Calculations on AlInAs2(001) [zincblende (100)] grown on barium molybdate (001) with r2SCAN+rVV10 with HSE06 band edges yield a VBO (AlInAs2 − BaMoO4) of 4.42 eV and a CBO (AlInAs2 − BaMoO4) of 0.289 eV.